Calculated properties

1. Os2O5 in C2/m: GGA-PBEsol mean bond length between the Os site and its 6 nearest neighbours 1.940 angstrom
2. α-OsP4 in P21/c: GGA-PBEsol mean bond length between the Os site and its 6 nearest neighbours 2.379 angstrom